orthorhombic tungsten ditelluride by vdW-DF2 => site-resolved spin magnetic moment of W 0.00 Bohr magnetons